[r2SCAN] lithium dihydrogen phosphite (LiH2PO3) [Pna2_1]: hole effective mass along the b axis = 7.6 m0, m*h,∥c = 8.0 m0
[HSE06] LaCeAsO2 [I4mm]: calculated VBM–CBM gap = 0.54 eV
[r2SCAN] barium neptunium niobium oxide Ba2NpNbO6 [C2/m]: calculated band gap of the insulating spin channel = 3.99 eV
[r²SCAN+U] Ra2NiTe3O12 [R-3m]: formation enthalpy = -1.72 eV/atom
[HSE06] Sr2Pd4PtGe3 [P-4m2]: calculated VBM–CBM gap = 0.00 eV
[r2SCAN] Hf-Zr-Ni compound HfZrNi [Fddd]: Hf-5d N(EF) per eV per Hf atom = 1.06, Zr-4d N(EF) per eV per Zr atom = 1.03, Ni-3d N(EF) per eV per Ni atom = 0.46
[HSE06] cesium osmium hydride Cs2OsH7 [C2/c]: calculated VBM–CBM gap = 2.20 eV
[r2SCAN] AgNbF6 [R-3]: elastic tensor component C15 = -4.5 GPa
[r2SCAN] silver vanadium oxide AgV3O8 [C2/m]: dE_g/dP = -83.7 meV/GPa, calculated V(dE_g/dV) = 2.63 eV, bulk modulus B = 31.4 GPa
[r2SCAN] titanium platinum antimonide TiPt6Sb [P4/mmm]: titanium 3d occupation number per atom = 2.7, occupied Ti 3d band centre relative to EF = -3.48 eV, platinum 5d occupation number per atom = 9.0, occupied Pt 5d band centre relative to EF = -3.86 eV, antimony 5s occupation number per atom = 1.7, occupied Sb 5s band centre relative to EF = -10.64 eV
[HSE06] K2CuAsCl6 [C2]: calculated VBM–CBM gap = 2.14 eV
[r2SCAN] lanthanum yttrium manganese germanide LaYMn4Ge4 [P4/mmm]: DOS at EF = 0.48 per eV per atom
[r2SCAN] tantalum vanadium oxide Ta9VO25 [I-4]: tantalum 5d occupation number per atom = 2.3, centroid of the occupied Ta 5d PDOS (E_VBM = 0) = -3.79 eV, vanadium 3d occupation number per atom = 2.9, centroid of the occupied V 3d PDOS (E_VBM = 0) = -3.27 eV, oxygen 2p occupation number per atom = 4.9, centroid of the occupied O 2p PDOS (E_VBM = 0) = -2.48 eV
[r2SCAN] LaGaO2S [P4mm]: volume per atom = 16.9 Å³ per atom
[r2SCAN] CaRuIrB2 [I-4m2] (remark: metallic, and in good metals electrons carry most of the heat): B/G ratio = 1.73, longitudinal acoustic velocity = 4.92 km/s, vt = 2.81 km/s, mean sound speed = 3.12 km/s, Debye temperature θD = 374 K, minimum lattice thermal conductivity = 0.95 W/(m K)
[r2SCAN] Sr2Pt6SiP [R-3m]: elastic tensor component C11 = 202 GPa, elastic tensor component C12 = 103 GPa, elastic tensor component C13 = 115 GPa, elastic tensor component C33 = 172 GPa, elastic tensor component C44 = 34.0 GPa, elastic tensor component C14 = -11.3 GPa